{"formula": "IrCl3 adsorbed on Si-terminated IrSi(011) (axes b < a < c) precovered with 7.6 Cl per nm²", "case": "1.57 nm² cell", "xc": "rev-vdW-DF2", "remark": "the layer rearranges into a higher form than its reference, and a lower one may exist; an adsorbed state may be short-lived", "shortest Ir–Si bond length between adsorbate and surface [Å]": 2.33, "d_min(Ir_ads-Ir_surf) [Å]": 2.81, "shortest Cl–Ir bond length between adsorbate and surface [Å]": 2.55, "maximum Ir-Cl bond length within the adsorbate [Å]": 2.40}